First-principles data

compound; system; theory; remark; result
a 2-atom Rh cluster on bare InP(110); lowest form found, including any reaction with the surface; rev-vdW-DF2; "the same calculation in r2SCAN+rVV10 missed its lab check; an atom lies within the surface; it reacts with the surface, and a lower structure may well be missing"; "average adatom–adatom binding energy per atom of the cluster, isolated-adatom reference (positive = attractive) 1.26 eV; formation energy per atom relative to the bulk metal 0.18 eV; average binding energy per atom of the supported cluster, free-atom reference (positive = bound) 5.93 eV"
Mo_3 cluster on the clean NiAl(110) surface; lowest form found, unreacted with the surface; RPBE; "the same calculation in r2SCAN+rVV10 missed its lab check; rests on an intact structure that is metastable against reacting with the surface"; "average adatom–adatom binding energy per atom of the cluster, isolated-adatom reference (positive = attractive) 1.50 eV; adatom detachment energy (one atom, final state an isolated adatom) 2.12 eV; formation energy per atom relative to the bulk metal 1.75 eV; average binding energy per atom of the supported cluster, free-atom reference (positive = bound) 3.90 eV"
a 3-atom Mo cluster on bare cubic TaN(100), distorted; lowest form found, unreacted with the surface; r²SCAN+rVV10; "this method missed its lab check; rests on an intact structure that is metastable against reacting with the surface; the slab's magnetism may be an artefact; a soft, vacancy-free slab, unlike the real crystal"; "average adatom–adatom binding energy per atom of the cluster, isolated-adatom reference (positive = attractive) 1.03 eV; formation energy per atom relative to the bulk metal 2.12 eV; average binding energy per atom of the supported cluster, free-atom reference (positive = bound) 3.86 eV"
5-atom Mo nanocluster on ML h-BN; lowest form found, unreacted with the surface; DFT-PBEsol; the same calculation in r2SCAN+rVV10 missed its lab check; "average adatom–adatom binding energy per atom of the cluster, isolated-adatom reference (positive = attractive) 3.65 eV; adatom detachment energy (one atom, final state an isolated adatom) 4.85 eV; formation energy per atom relative to the bulk metal 3.32 eV; average binding energy per atom of the supported cluster, free-atom reference (positive = bound) 3.80 eV; E_3 + E_2 − EN (adsorbed clusters, N the total number of atoms) 4.94 eV"